Simulation summary

[DFT (LDA)] Sc2S3 (Immm), lattice parameters set to Sc2Se3 values: calculated smallest direct gap = 1.604 eV; vs experiment: unstrained Sc2S3 (Fddd): band gap = 2.78 eV